Calculations on delafossite CuScO2 [R-3m] with r2SCAN shifted to the HSE06 gap yield a refractive index at 589 nm (E ⊥ c) of 2.36 and a nc(589 nm) of 2.16.